Simulation summary

SevenNet-0 (machine-learned potential) gives AuAg4Zn4 intermetallic (space group I4/mmm, No. 139) a volume of 16.6 Å3/atom.